Calculated properties

At the hybrid DFT (HSE06) level, a (001)-oriented surface of ordered Sr0.7Ca0.3 (space group No. 2) (thickness t = 10.2 Å) shows an electronic density of states near the Fermi level (within about 0.2 eV) of 1.075 states/eV per atom.

According to N12, Al4Ni3Ru (space group No. 123) has an electronic density of states near the Fermi level (within about 0.2 eV) of 0.484 states/eV per atom.

At the hybrid DFT (HSE06) level, a (110)-oriented surface of Co2Mo2W (space group No. 107) (thickness t = 8.8 Å) shows an electronic density of states near the Fermi level (within about 0.2 eV) of 0.379 states/eV per atom, a degree of spin polarisation around EF of 18.28 % and a largest local spin magnetic moment μ_spin of 1.827 μ_B.

At the rev-vdW-DF2 level, La2Sb (space group P4/nmm) shows an electronic density of states near the Fermi level (within about 0.2 eV) of 1.211 states/eV per atom.

At the DFT (LDA) level, a slab cut parallel to the (110) plane of Ga2IrSc (~8 Å thick, indexed on the ordered crystal's axes) shows an electronic density of states near the Fermi level (within about 0.2 eV) of 0.600 states/eV per atom.

At the DFT-PBEsol level, a (100)-oriented surface of NiTiGeSi (space group No. 31) (thickness t = 5.8 Å) shows an electronic density of states near the Fermi level (within about 0.2 eV) of 0.775 states/eV per atom.

According to DFT (r2SCAN), a (110)-oriented surface of CuFe2Hf3 (space group No. 123) (thickness t = 10.9 Å) has an electronic density of states near the Fermi level (within about 0.2 eV) of 0.680 states/eV per atom.

According to DFT (LDA), a (001)-oriented surface of TaZrO4 (space group No. 14) (thickness t = 5.3 Å) has an electronic density of states near the Fermi level (within about 0.2 eV) of 0.522 states/eV per atom.

According to optB88-vdW, a (110)-oriented surface of Ga4La9 (space group No. 87) (thickness t = 8.6 Å) has an electronic density of states near the Fermi level (within about 0.2 eV) of 1.083 states/eV per atom.

At the vdW-DF2 level, a (110)-oriented surface of GaMn2Cr (space group No. 123) (thickness t = 8.0 Å) (remark: doubtful) shows an electronic density of states near the Fermi level (within about 0.2 eV) of 1.188 states/eV per atom, a degree of spin polarisation around EF of -2.62 % and a largest local spin magnetic moment μ_spin of 3.456 μ_B.

At the N12 level, a (100)-oriented surface of Cu5Pt4Ge (space group No. 2) (thickness t = 8.5 Å) shows an electronic density of states near the Fermi level (within about 0.2 eV) of 0.370 states/eV per atom.

At the DFT (LDA) level, a (100)-oriented surface of Ag2CaGe2 (space group No. 139) (thickness t = 8.6 Å) (remark: doubtful) shows an electronic density of states near the Fermi level (within about 0.2 eV) of 0.448 states/eV per atom.